Calculated properties

r²SCAN+rVV10 run on pristine (010) facet of β-phase Ga2O3, surface Ga atom (bonded to 5 O, and to O of the adsorbate; 1.6 Å below the adsorbate-free surface's top heavy atom) beside intact adsorbed acetic acid, surface coverage 0.73 nm⁻² (remark: the surface is metastable, as it has a lower form; at best metastable, as a reacted form is lower; a bond of the surface opens) finished: shortest Ga–O bond length = 1.89 Å, max. Ga-O bond distance = 2.13 Å, substrate–adsorbate bond distance d(Ga–O) = 2.27 Å